Calculated properties

We ran PET-OMat-S (machine-learned potential) on TiNb<sub>4</sub>In (space group Amm2) and found that its G<sub>H</sub> is 32.37 GPa, its Hill Young's modulus E<sub>H</sub> is 90.22 GPa, its ω<sub>max</sub>(Γ) of the simulation cell is 226.7 1/cm, its polycrystalline Poisson's ratio ν (Hill average) is 0.394, its longitudinal sound speed in the polycrystalline material is 4.829 km/s and its transverse sound velocity v<sub>t</sub> of the polycrystalline aggregate is 2.022 km/s.